Calculated properties

CsAgBr2 (space group #119) by HSE06, on r²SCAN+rVV10's cells → linear pressure coefficient of Eg from HSE06 72 meV per GPa, dE_g/d(ln V) (HSE06) -1.70 eV